Computed values

At the rigid-ion Morse (force field) level, ordered Mg<sub>0.6</sub>Zn<sub>0.4</sub>O [C2/m] (+1.5% biaxial strain parallel to (010), zero out-of-plane strain) shows an energy relative to the unstrained cell of 5.311 meV/atom and a mean in-plane stress, positive in tension of 5.850 GPa. According to PBEsol, Mg<sub>4</sub>ZnS<sub>2</sub>Se<sub>3</sub> [Imm2] (-1.5% biaxial strain parallel to (001)) has an energy relative to the unstrained cell of 1.740 meV/atom and a mean in-plane stress, positive in tension of -0.792 GPa. According to MACE-MPA-0 (machine-learned potential), MAX-phase Ti<sub>2</sub>CGe (+1% biaxial strain parallel to (10-10)) has an energy relative to the unstrained cell of 2.317 meV/atom and a mean in-plane stress, positive in tension of 2.763 GPa. At the vdW-DF3-opt1 level, 1T-HfSe2 [P-3m1] (+1.6% uniaxial strain along [1-100], other dimensions held) shows an energy relative to the unstrained cell of 2.293 meV/atom and a uniaxial stress, positive in tension of 1.877 GPa. According to PBEsol, ordered Sn<sub>0.125</sub>Si<sub>0.875</sub> [R3] (+1.5% biaxial strain parallel to (0001)) has an energy relative to the unstrained cell of 4.028 meV/atom and a mean in-plane stress, positive in tension of 2.262 GPa. According to rigid-ion Morse (force field), Ruddlesden-Popper Sr<sub>2</sub>TiO<sub>4</sub> (applied [100]–[001] shear of +4.5%) has an energy relative to the unstrained cell of 4.239 meV/atom and a shear stress of 2.180 GPa. At the PBEsol level, Hg<sub>2</sub>Cd<sub>3</sub>S<sub>4</sub>Se [R3m] (+2% biaxial strain parallel to (0001)) shows an energy relative to the unstrained cell of 5.787 meV/atom and a mean in-plane stress, positive in tension of 1.799 GPa. At the SevenNet-l3i5+D3(BJ) (machine-learned potential) level, AgAuS [P2<sub>1</sub>/m] (+2% biaxial strain parallel to (100), zero out-of-plane strain) shows an energy relative to the unstrained cell of 6.340 meV/atom and a mean in-plane stress, positive in tension of 2.186 GPa. According to MACE-MPA-0 (machine-learned potential), CsCoS<sub>2</sub> [Immm] (-2.4% uniaxial strain parallel to [001]) (remark: doubtful: it relaxed to a cell whose proportions differ from the given one's by over 8%) has an energy relative to the unstrained cell of 0.631 meV/atom and a uniaxial stress, positive in tension of -0.283 GPa. At the PBEsol level, RbScO<sub>2</sub> [P6<sub>3</sub>/mmc] (-1% uniaxial strain parallel to [1-100]) shows an energy relative to the unstrained cell of 0.891 meV/atom and a uniaxial stress, positive in tension of -2.000 GPa. At the LDA level, AlBNP [Pmm2] (-2% biaxial strain in the (010) plane) (remark: doubtful) shows an energy relative to the unstrained cell of 5.044 meV/atom. At the PBEsol level, RbInSe [Cmcm] (+2% uniaxial strain parallel to [010]) shows an energy relative to the unstrained cell of 1.534 meV/atom and a uniaxial stress, positive in tension of 0.713 GPa.